Simulation summary

1. Rb4NaCd3F12 (Im-3m): r2SCAN C_abs/V of a small sphere in water (400–700 nm) 3.7 μm²/μm³, C_abs/V of a small sphere in water (700–1350 nm) 4.4 μm²/μm³